Q: What does WC give for Cu (space group Fm-3m) (+2% uniaxial deformation along [110], cell otherwise fixed)?
A: The density of electronic states g(E) within roughly 0.2 eV on either side of the Fermi level is 0.304 states/eV per atom, the average Fermi velocity is 10.80 10⁵ m/s, the Drude ħω_p (rms average over x, y and z) is 8.942 eV and the ρ × λ (directional average) is 6.679 10⁻¹⁶ Ω m².
Experiment gives unstrained Cu (Fm-3m) a plasma energy of 9.3 eV (bulk).